Simulation summary

Calculations on tetragonal AlCu2Pt (P4/mmm, No. 123) with EAM (force field) (remark: doubtful: it relaxed to a cell whose proportions differ from the given one's by over 8%) yield an elastic constant C44 of 62.22 GPa, a Poisson's ratio (Hill average) of 0.369, a longitudinal speed of sound in a polycrystal of 3.982 km/s, a transverse speed of sound in a polycrystal of 1.814 km/s and an elastic Debye temperature of 257.8 K.
With PET-OMAD-S (machine-learned potential), we obtain for trigonal Ga6N3PAs2 (P3m1, No. 156) an elastic constant C44 of 42.43 GPa, a Poisson's ratio (Hill average) of 0.309, a Vickers hardness (empirical estimate) of 6.491 GPa, a longitudinal speed of sound in a polycrystal of 5.332 km/s, a transverse speed of sound in a polycrystal of 2.801 km/s and an elastic Debye temperature of 368.6 K.
Calculations on rhombohedral AlCu4Ag2 (R3m, No. 160) with PET-OMat-S (machine-learned potential) yield an elastic constant C44 of 30.07 GPa, a Poisson's ratio (Hill average) of 0.373, a longitudinal speed of sound in a polycrystal of 4.329 km/s, a transverse speed of sound in a polycrystal of 1.948 km/s and an elastic Debye temperature of 270.2 K.
Calculations on IrSeF (P3m1) with LDA (remark: doubtful: it relaxed to a cell whose proportions differ from the given one's by over 8%) yield an elastic constant C44 of 28.22 GPa and a Poisson's ratio (Hill average) of 0.301.
With MACE-MPA-0 (machine-learned potential), we obtain for tetragonal Ni2PtFe2Mn (P4mm, No. 99) an elastic constant C44 of 118.4 GPa, a Poisson's ratio (Hill average) of 0.295, a longitudinal speed of sound in a polycrystal of 5.114 km/s, a transverse speed of sound in a polycrystal of 2.758 km/s and an elastic Debye temperature of 392.6 K.
Calculations on hexagonal Mn2NiCo (P-6m2, No. 187) with MACE-MPA-0 (machine-learned potential) yield an elastic constant C44 of 80.55 GPa, a Poisson's ratio (Hill average) of 0.267, a longitudinal speed of sound in a polycrystal of 5.822 km/s, a transverse speed of sound in a polycrystal of 3.282 km/s and an elastic Debye temperature of 493.4 K.
Calculations on tetragonal Zn2Pt5Nb (I4/mmm, No. 139) with PET-OMAD-S (machine-learned potential) yield an elastic constant C44 of 102.2 GPa, a Poisson's ratio (Hill average) of 0.313, a longitudinal speed of sound in a polycrystal of 4.433 km/s, a transverse speed of sound in a polycrystal of 2.314 km/s and an elastic Debye temperature of 314.6 K.
Calculations on Sc4AgCu2Zn (R-3m) with PET-MAD-S 1.6 (machine-learned potential) yield an elastic constant C44 of 37.75 GPa, a Poisson's ratio (Hill average) of 0.280, a longitudinal speed of sound in a polycrystal of 4.948 km/s, a transverse speed of sound in a polycrystal of 2.737 km/s and an elastic Debye temperature of 345.2 K.
With PET-OMAD-S+D3(BJ) (machine-learned potential), we obtain for trigonal InSb5Te9 (P3m1, No. 156) an elastic constant C44 of 30.59 GPa and a Poisson's ratio (Hill average) of 0.326.
With MACE-MPA-0 (machine-learned potential), we obtain for rhombohedral Ni2CoSi4 (R-3m, No. 166) (in the PtNi2Si4 lattice) an elastic constant C44 of 62.08 GPa, a Poisson's ratio (Hill average) of 0.329, a longitudinal speed of sound in a polycrystal of 6.115 km/s, a transverse speed of sound in a polycrystal of 3.087 km/s and an elastic Debye temperature of 428.2 K.
With EAM (force field), we obtain for rhombohedral NiFe3 (R-3m, No. 166) an elastic constant C44 of 55.55 GPa, a Poisson's ratio (Hill average) of 0.324, a longitudinal speed of sound in a polycrystal of 5.541 km/s, a transverse speed of sound in a polycrystal of 2.827 km/s and an elastic Debye temperature of 416.0 K.
With GGA-PBEsol, we obtain for bcc cesium an elastic constant C44 of 1.46 GPa and a Poisson's ratio (Hill average) of 0.349. In experiments on it, the C44 is 1.48 GPa (bcc, single crystal, 78 K) and the Poisson's ratio is 0.295 (bcc, 298 K).
Calculations on tetragonal Al2Au2Y (I4/mmm, No. 139) with PET-MAD-S 1.6 (machine-learned potential) yield an elastic constant C44 of 36.97 GPa, a Poisson's ratio (Hill average) of 0.374, a longitudinal speed of sound in a polycrystal of 4.006 km/s, a transverse speed of sound in a polycrystal of 1.798 km/s and an elastic Debye temperature of 223.8 K.
With SevenNet-0 (machine-learned potential), we obtain for tetragonal SnV2BaO6 (P4/mmm, No. 123) an elastic constant C44 of 63.32 GPa, a Poisson's ratio (Hill average) of 0.325, a longitudinal speed of sound in a polycrystal of 6.209 km/s, a transverse speed of sound in a polycrystal of 3.161 km/s and an elastic Debye temperature of 455.2 K.
Calculations on LaPtAlO6 (P312) with MACE-MPA-0 (machine-learned potential) yield an elastic constant C44 of 49.68 GPa, a Poisson's ratio (Hill average) of 0.341, a longitudinal speed of sound in a polycrystal of 5.478 km/s, a transverse speed of sound in a polycrystal of 2.693 km/s and an elastic Debye temperature of 381.2 K.
Calculations on rhombohedral Zn3Be2S3Te2 (R3m, No. 160) with MACE-MPA-0 (machine-learned potential) yield an elastic constant C44 of 21.62 GPa, a Poisson's ratio (Hill average) of 0.321, a longitudinal speed of sound in a polycrystal of 4.374 km/s, a transverse speed of sound in a polycrystal of 2.245 km/s and an elastic Debye temperature of 270.4 K.